Computed values

Q: What does r²SCAN give for Al2UO6 in No. 12?
A: The distance to the next valence band is 0.38 eV.

Task: estimate the r2SCAN+rVV10 result for CsAg2BiCl6 in No. 146.
Answer: distance to the next valence band 0.00 eV